DFT results

## TiVO4 [P212121]
HSE12s results
remark: doubtful: it includes the strain energy of another functional's geometry
energy of mixing from TiO2 and VO2 in the Pbca structure: 8.566 meV/atom